First-principles data

TM predicts that C26H26Cl2N2S3 in P-1, #2 (remark: doubtful: it includes the strain energy of another functional's geometry) has a ΔEf of -0.1 eV atom⁻¹.
DFT-PBEsol gives Mg4ZnS2Se3 in I-4m2, #119 a calculated direct gap Eg,dir of 2.446 eV.
rMS-RPBEl gives HgGe2SnTe4 in Cmmm, #65 (remark: doubtful: it includes the strain energy of another functional's geometry) a ΔEf of -0.1 eV atom⁻¹.
DFT-r2SCAN predicts that Nb3Co4Ge4 in Immm (on the lattice of Hf3Co4Ge4) has an average DOS within approximately ±0.4 eV of the Fermi level of 0.682 states/eV per atom, a Voigt–Reuss–Hill shear modulus of 83.46 GPa, a Hill-averaged Young's modulus of 213.8 GPa, a Voigt-Reuss-Hill Poisson ratio ν_VRH of 0.281, a polycrystalline longitudinal sound velocity of 5.716 km s⁻¹ and a transverse acoustic velocity vT in polycrystalline form of 3.154 km s⁻¹.
DFT-HSE06 gives Ag7Au in C2/m (on the lattice of Ag7Cu) a calculated energy band gap of 0.0 eV.
DFT-PBEsol gives InNiPd2 in P4/mmm, #123 a lowest Γ-point phonon frequency excluding acoustic modes (imaginary reported as negative) of 120.2 cm^-1.
HSE06+D3 gives C8H2Cl4O4 in C2/m (at 1.5 GPa) a calculated direct gap Eg,dir of 4.566 eV.
PET-OMat-S (machine-learned potential) predicts that InCuNiZr in F-43m, #216 has a Voigt–Reuss–Hill shear modulus of 49.11 GPa, a Hill-averaged Young's modulus of 130.4 GPa, an elastic constant C11 of 165.7 GPa, an elastic constant C12 of 105.9 GPa, an elastic constant C44 of 68.48 GPa and a Voigt-Reuss-Hill Poisson ratio ν_VRH of 0.327.